First-principles data

[RPBE] Σ49 (9-14)[11-2] symmetric tilt grain boundary in fcc Ir (remark: the same calculation in r2SCAN missed its lab check): grain boundary energy = 1.759 J/m²
[B2GP-PLYP-D3(BJ)//ωB97X-D3(BJ)] the gas-phase dissociative ionization e⁻ + Ti(NEt2)2 → Ti(NEt2)⁺ (rearranged) + NEt2 + 2 e⁻ (remark: not checked against measurements): thermochemical threshold energy at 0 K = 9.13 eV
[DD-r2SCAN] diamond cubic Si (Fd-3m), Mg on Si's site, net spin 2 μB at charge 0 and 1 μB at charge -1 (remark: the spin is unsure; such values missed their lab check): vertical emission energy if radiative (electron capture at charge 0) = 0.55 eV, vertical photoionization energy (electron release from charge -1) = 0.80 eV, vertical emission energy if radiative (hole capture at charge -1) = 0.35 eV, vertical photoionization energy (hole release from charge 0) = 0.59 eV
[r2SCAN+rVV10//rev-vdW-DF2] reaction Rh(cod)Cp(g) + 1/2 CH3CH(CH3)OH(g) → Rh(s) + cod(g) + CpH(g) + 1/2 CH3C(CH3)O(g), cod: 1,5-cyclooctadiene (remark: this method missed its lab check, putting depositions too far uphill): electronic reaction energy = 0.79 eV, reaction free energy with each gas at 1 bar (200 °C) = -0.24 eV, reaction free energy with each gas at 1 bar (300 °C) = -0.44 eV, reaction free energy with each gas at 1 bar (400 °C) = -0.63 eV
[PBEsol] wurtzite GaN co-doped with Mg (33.3% of cation sites) and Nb (16.7% of cation sites), stress-free, one quasi-random Ga24Mg16Nb8N48 cell (remark: not checked against measurements): lattice constant a = 3.305 Å, lattice constant c = 5.197 Å
[PBEsol ΔSCF on r2SCAN+rVV10 geometries] α-cristobalite SiO2(101) with 4.9 single silanols per nm², C atom (in C6H16NSi; bonded to 3 H and C; one of 2 alike) of the adsorbed product of the step O-H* + SiMe3(NEt2) → O-SiMe2(NEt2)* + CH4, coverage 0.61 per nm² (remark: not checked against measurements; the product may have lower forms): core-level C 1s binding-energy shift (relative to C bonded to 3 H and C in gaseous SiMe3(NEt2)) = 0.08 eV
[ωB97M-V with measured sublimation enthalpies] the reaction MoCl4(g) + 2 chd(g) → Mo(s) + 2 C6H6(g) + 4 HCl(g), chd: 1,3-cyclohexadiene (remark: this method missed its lab check): reaction enthalpy at 298 K = -1.06 eV
[r2SCAN on r2SCAN+rVV10 geometries] amorphous InGaZnO4 with a surface OH density of 6.9 nm⁻², C atom (in C2H6GaO; bonded to 3 H and C) of the adsorbed product of the step O-GaEt2* + H2O → O-GaEt(OH)* + C2H6 (earlier: GaEt3 binds at O-H and loses Et as C2H6), coverage 0.86 per nm² (remark: one small patch, and a learned potential made the glass; the surface is metastable, as it has a lower form; the product may have lower forms): Bader charge of C (ground state) = 0.05 e, Bader charge of C (with the core hole, counting its charge) = -1.06 e, adsorbate's gain of Bader electrons with the core hole (which overstates the charge transfer) = 0.13
[r2SCAN+rVV10] polar o-phase (Pca21) Hf0.5Zr0.5O2 (100) film with 6 layers of metal ions and vacuum on both sides, polar axis c, Hf and Zr in alternate planes, 1×2 cell, bare, doped with 2 N for O and 1 O vacancy per 51 Å² cell, dopants in the middle layers (remark: not checked against measurements; the doped film is only metastable; its sign can depend on which middle layer the dopants took): change on doping in the vacuum-level step (face with the higher vacuum level before doping minus face with the lower vacuum level before doping) = -0.21 eV
[ωB97X-D3(BJ)] homogeneous gas reaction in which CuCl and Al(C2H5)3 swap ligands to yield Cu(C2H5) and Al(C2H5)2Cl: Cu-C distance (new bond in the first product) = 1.92 Å, Cu-C Mayer bond order (new bond in the first product) = 1.09, Hirshfeld charge on the Cu in the first product = 0.26 e, Al-Cl distance (new bond in the second product) = 2.11 Å, Al-Cl Mayer bond order (new bond in the second product) = 1.14, Hirshfeld charge on the Al in the second product = 0.56 e
[PBEsol] aluminum at the coincidence-lattice interface between the (110) face of Mo and the (0001) face of Ru, one solute atom per 1.05 nm², matched at 15:16 surface cells, rotated by 24.7°, Ru strained by 3% and 0.9% (remark: the same calculation in r2SCAN missed its lab check; an idealized interface, with no sites tried inside the Ru): Rice-Wang change in the work of separation per solute atom (negative if embrittling) (solute on the Mo fracture surface) = -0.58 eV
[PBEsol ΔSCF on r2SCAN+rVV10 geometries] β-Si3N4(0001) (6.0 NH2/nm², 6.0 NH/nm²), Cl atom (in Cl3Hf; bonded to Hf; accepting an H bond from N; one of 2 alike) of the adsorbed product of the step N-H* + HfCl4 → N-HfCl3* + HCl, coverage 0.67 per nm² (remark: not checked against measurements; the product may have lower forms): core-level Cl 2p3/2 binding-energy shift (relative to Cl bonded to Hf in gaseous HfCl4) = -4.48 eV
[LC-ωPBE-D3(BJ)/SMD//B3LYP-D4] reaction of the SiO2 model cluster SiF3-OSi(OH)3 with OH⁻ and N(CH3)4⁺ in water that breaks the Si–O bond, 3 further explicit waters, etchant at 1 mol/L, its parts already together, associative path (remark: this method missed its lab check): Gibbs energy of the reactant complex relative to the separated reactants (25 °C) = -31.1 kJ/mol, Gibbs energy of the first transition state relative to the separated reactants (Si-O forms and H transfer, 25 °C) = -26.2 kJ/mol, Gibbs energy of the first intermediate relative to the separated reactants (adduct, 25 °C) = -93.7 kJ/mol, Gibbs energy of the second transition state relative to the separated reactants (Si-O forms, 25 °C) = -53.3 kJ/mol, Gibbs energy of the second intermediate relative to the separated reactants (adduct, 25 °C) = -61.9 kJ/mol, Gibbs energy of the third transition state relative to the separated reactants (3 H transfers, 25 °C) = -29.4 kJ/mol
[LAK on r2SCAN geometries] amorphous multicomponent oxide with In, Ga and Zn cations in a mole ratio of 1:1:4, O vacancy (charge +1; the missing O was bonded to 2 In and 2 Zn; nearest metals In at 1.7 Å, Zn at 2.0 Å, Zn at 2.3 Å, Ga at 3.0 Å and In at 3.1 Å) (remark: not checked against measurements; a learned potential made the glass; this form is never the stable one in HSE06): standard deviation of the whole ESR pattern from In, Ga and H hyperfine splittings = 246.4 mT, standard deviation of the whole ESR pattern from In, Ga and H hyperfine splittings (without the nucleus that adds most) = 6.8 mT, participation ratio of the spin (as a share of a cell of about 160 atoms) = 0.064
[RPBE//rev-vdW-DF2] CH2C(CH2)CHO* on Ru(0001) (remark: the same calculation in rev-vdW-DF2 missed its lab check): formation energy (against CH4(g), H2O(g) and H2(g)) = 4.94 eV
[HSE06 on r2SCAN geometries] InGaZnO4 (R3m) with Al on 11.1% of the Ga sites (1.4×10²¹ cm⁻³), crystal with Ga and Zn in separate layers, periodic array of neutral dopants, at the undoped r2SCAN lattice, no spin-orbit coupling (remark: not checked against measurements): dopant scattering potential for electrons (rms matrix element times cell volume, between states 0.73 Å⁻¹ apart and 1.51 eV from the band edge) = 33 eV Å³
[RPBE on rescaled rev-vdW-DF2 geometries] Ni-terminated δ-Ni2Si(100) with Ta substituted for one first-layer Ni atom, axes b < a < c (remark: the same calculation in rev-vdW-DF2 missed its lab check on pure metals; the clean slab may be magnetic; run without spin, though it may be magnetic): substitution energy (Ta taken from solid Ta, Ni returned to ferromagnetic solid Ni) = 1.53 eV
[r²SCAN] interstitial Ir in amorphous Ta40W35Si25, relaxed from the largest voids, mean over sites (remark: not checked against measurements; a learned potential made the glass; the glass settled further at some sites): solution energy (against bulk Ir) = -0.47 eV
[BEEF-vdW on rescaled rev-vdW-DF2 geometries] Cl in place of one Si atom 2.5 Å below the Si-terminated tetragonal MoSi2(112) surface (remark: the same calculation in rev-vdW-DF2 missed its lab check on pure metals; metastable, as a structure with a displaced host atom lies lower): substitution energy (Cl taken from gaseous HCl minus ½ H2, Si returned to solid Si) = 3.85 eV, segregation energy (from the like site 4.4 Å deep, negative if this site is favored) = -0.17 eV
[PBEsol] the 180° domain wall on (010) in polar orthorhombic (Pca21) HfO2, with the tetragonal pattern reversed and the polar layers shifted by half a cell (remark: not checked against measurements): change in polarization across the wall (with oxygen staying in its cation tetrahedron) = 108.7 μC/cm²
[r2SCAN+rVV10 with PBEsol's Born charges and ε∞] Ba-alloyed SrTiO3 perovskite with 1 Ba on the Sr sublattice per 4 formula units, (110) film at -2% biaxial strain, space group Pmm2, pseudocubic axes a ≤ b, single domain at 0 K and fixed strain (remark: this method missed its lab check; functionals disagree on how polar it is; for one orientation of the dopants; seems to include a switch that may be irreversible; the cell is polar, so this may be a frozen ferroelectric's response; its symmetry isn't settled; r2SCAN+rVV10 missed a lab check of how strain shifts anatase's soft mode; omits the quantum motion that keeps real SrTiO3 non-polar): polarization induced by 1 MV/cm (normal to the film, in the softer sense) = 51.39 μC/cm², energy density stored at 1 MV/cm (normal to the film, in the softer sense) = 3.44 J/cm³
[r2SCAN+rVV10] organosilicate glass (SiCOH) with CH3/Si = 1 (Si22C22O33H66 model), one He atom, at one cell's lowest site, centred 2.59 Å from the nearest atom of the undisturbed glass, closest contact He to H 2.62 Å, at rest (remark: the glass is a bond-switching model): harmonic wavenumber of the guest with the glass held still (highest mode) = 110 cm-1, harmonic wavenumber of the guest with the glass held still (2nd highest mode) = 70 cm-1
[r2SCAN ΔSCF on r2SCAN+rVV10 geometries] amorphous Al2O3 with a surface OH density of 7.2 nm⁻², C atom (bonded to 2 H and 2 C; C-C 1.48 to 1.52 Å) of intact adsorbed butanal, coverage 0.90 per nm² (remark: not checked against measurements; one small patch, and a learned potential made the glass; the surface is metastable, as it has a lower form; less sure, as electrons probably drifted into a level that the hole pulls down): core-level C 1s binding-energy shift (relative to C bonded to 2 H and 2 C in gaseous butanal, 1.50 and 1.52 Å from its heavy neighbours) = 0.17 eV, final-state (screening) part of the C 1s shift (relative to C bonded to 2 H and 2 C in gaseous butanal, 1.50 and 1.52 Å from its heavy neighbours) = -0.85 eV
[PBE0-D3(BJ)] gas-phase reaction CCl4 → CCl3 + Cl: bond dissociation enthalpy at 298 K = 271.6 kJ/mol, reaction entropy at 298 K and 1 bar = 157 J/(mol K)
[r2SCAN+rVV10] La,Ce-codoped polar orthorhombic (Pca2_1) Hf0.5Zr0.5O2 with La on 12.5% and Ce on 6.25% of the cation sites and compensating vacancies on 3.12% of the O sites, stress-free, one quasi-random Hf13Zr13La4Ce2O62 cell (remark: the polar phase is strongly distorted): density = 7.847 g/cm³, effective polar phonon frequency = 272 cm-1
[ωB97M-V] gas-phase reaction Ti(nBu)(NMe2)3 → TiH(NMe2)3 + C4H8, C4H8: 1-butene: magnitude of the transition state's imaginary frequency = 162 cm-1, C-H distance in the transition state (breaking bond) = 1.974 Å, Ti-C distance in the transition state (breaking bond) = 2.460 Å, Ti-H distance in the transition state (forming bond) = 1.721 Å
[ωB97M-V/C-PCM//B3LYP-D4] solution-phase Si–Br scission by H3PO4 (halogen-etched silicon model cluster Si(SiH3)3–Br, water as solvent), 3 further explicit waters, etchant at 1 mol/L, associative path (remark: this method missed its lab check; no saddle was found, so a constrained structure stands in for it): Gibbs energy of the second transition state relative to the separated reactants (Si-Br breaks, 25 °C) = 32.2 kJ/mol
[PBE0-D3(BJ)//ωB97X-D3(BJ)] F-loss channel forming FeF(CO)⁻ in DEA to gaseous FeF2(CO) (remark: not checked against measurements): thermochemical threshold energy at 0 K = 3.47 eV
[PBE0-D3(BJ)//ωB97X-D3(BJ)] gaseous TeOBr2, name: dibromooxotellurium (remark: not checked against measurements): vertical ionization energy = 10.10 eV, adiabatic ionization energy = 9.86 eV, vertical electron affinity = 1.28 eV, adiabatic electron affinity = 2.87 eV, anion vertical detachment energy = 4.09 eV
[ωB97M(2)//PBE0-D3(BJ)] gas-phase reaction SiHMe3 + H2O → SiHMe2(OH) + CH4 (remark: not checked against measurements; the barrier from the reactants' complex may be much higher): activation enthalpy at 298 K (one step, from separated reactants) = 196.4 kJ/mol
[harmonic transition-state theory on r2SCAN+rVV10//rev-vdW-DF2] dissociation of adsorbed CH2CH to adsorbed C2H2 and H on Sc/Si-terminated ScSi(010) (unit cell with c < a < b) (remark: the same calculation in rev-vdW-DF2 missed its lab check on barriers): log10 of the forward rate constant in s⁻¹ (200 °C) = 0.7, log10 of the forward rate constant in s⁻¹ (300 °C) = 2.6, log10 of the forward rate constant in s⁻¹ (400 °C) = 4.0
[PBEsol ΔSCF on r2SCAN+rVV10 geometries] pristine RuAl (110) facet, C atom (in CHO2; bonded to 2 O, and to 2 Ru of the surface) of reacted HCOOH (split into CHO2 (on Al and Ru) and H (on Ru)), coverage 1.00 per nm² (remark: not checked against measurements; other products may be lower): core-level C 1s binding-energy shift (relative to C bonded to H and 2 O in gaseous HCOOH, after adding the adsorbate-free surface's work function) = -4.10 eV